Simulation summary

SrB2PtO6 (R-3, rhombohedral), -3.6% biaxial strain in (0001), no Poisson relaxation by mBJ → computed band-gap energy 3.54 eV